We ran HSE06+D3 on a sheet of FeC6Sn2N6 (P-3) (2 layers) (remark: doubtful: the cell isn't fully relaxed) and found that its computed minimum direct energy gap is 5.027 eV.
We ran HSEsol on CaAuBiSe3(001) (#11) (t_film = 9.5 Å) and found that its computed minimum direct energy gap is 1.236 eV.
When Fr2VOF5 (I4mm) is calculated with HSE06, the computed minimum direct energy gap is 4.928 eV.
When a two-dimensional crystal of BaV2F12 (#1) (2L) is calculated with SG4, the computed minimum direct energy gap is 3.128 eV.
When the (100) surface of InGaAl3P5 (Imm2) (5.9 Å film) is calculated with r²SCAN, the computed minimum direct energy gap is 0.870 eV.
We ran HSE06+D3 on a two-dimensional crystal of HfZrS3Te (#6) (1L) and found that its computed minimum direct energy gap is 0.699 eV.
When ordered Sc0.5Al0.5N(11-20) (#156) (t_film = 8.3 Å) is calculated with HSE06, the computed minimum direct energy gap is 3.298 eV.
When Na2CdGeO4 (#82) is calculated with HSE06, the computed minimum direct energy gap is 3.973 eV and the hole eff. mass (directional harmonic avg.) is 2.858 mₑ.
We ran HISS on a sheet of ZrS2Br2 (C2/m) (2 layers) and found that its computed minimum direct energy gap is 2.893 eV.
When a sheet of ZnAs2F12 (P-1) (2 layers) is calculated with r²SCAN+D3(BJ), the computed minimum direct energy gap is 5.480 eV.
We ran HSE12+SOC on the (110) surface of Ca2Ta2O7 (C2/m) (5.4 Å film) and found that its computed minimum direct energy gap is 5.893 eV.
We ran GW (G0W0@PBE) on a thin film exposing the (010) face of IrAsTe (thickness ~12 Å, S replacing the outermost Te atoms) and found that its computed minimum direct energy gap is 1.223 eV.